Computed values

Compound	System	Functional	Remark	Result
aqueous cleavage of the Si-O bond of SiF-O at a bridgehead of the cage Si(OSiH2O)3SiH (a cluster model of SiO2) by HF with H3O⁺	extra explicit H2O: 3, etchant: 1 mol/L, preassociated, mechanism: associative	r²SCAN-D4/SMD//B3LYP-D4	this method missed its lab check	Gibbs free energy barrier at 25 °C (largest rise from the reactants or any preceding minimum) 67.6 kJ mol⁻¹; log10 k (Eyring, per bond, k in s⁻¹, 25 °C, 1 M preassociated etchant) 1.0
interstitial Fe atom in amorphous hydrogenated silicon carbonitride, a-SiCN:H, containing 39 at.% H	charge state -1, averaged over the lowest-energy site in each cell	r2SCAN meta-GGA	the glass is a bond-switching model	Fe Bader charge 0.66 e; net magnetic moment (spin) 3 μB
amorphous indium gallium zinc oxide with an atomic ratio of In:Ga:Zn = 3:2:1	O atom (bonded to 2 In and 2 Ga; 3.66 Å from the defect) at an O vacancy holding one H (charge +1; as H on metal; the missing O was bonded to 1 In, 1 Ga and 1 Zn; nearest metals Ga at 1.8 Å, In at 2.1 Å, Zn at 2.3 Å, Ga at 3.1 Å and In at 3.7 Å)	HSE06 on r²SCAN geometries	such values missed their lab check; a learned potential made the glass	oxygen-17 quadrupolar coupling C_Q 2.91 MHz
β-gallium oxide	substitutional sulfur impurity at the oxygen site paired with a substitutional lithium impurity at the gallium site, charge -1, spin 1/2, on the Ga site with 4 O at a mean 1.84 Å and the O site with 3 Ga at a mean 1.91 Å, about Cs symmetry, nucleus: O with 3 Ga at 1.83 to 1.95 Å, 2.96 Å from the atom with the most spin, mean of 2 alike	HSE06 hybrid DFT	this charge is never the stable one	¹⁷O isotropic hyperfine coupling constant -8.41 MHz; anisotropic part b of the ¹⁷O hyperfine interaction (A∥ = a_iso + 2b) -4.02 MHz; ¹⁷O NQCC 5.66 MHz; EFG asymmetry parameter η 0.43; spin density integrated over the atom's Voronoi cell 0.023 electrons; spin-up minus spin-down s occupation in the atom's PAW sphere 0.001 electrons